PET-OMAD-S (machine-learned potential) gives Pd5IrGeSi2 [Amm2] (-3% isotropic strain within the (010) plane) a mean atomic volume of 14.0 Å3/atom.
LDA gives HfSn3O8 [P2/m] a mean atomic volume of 12.1 Å3/atom.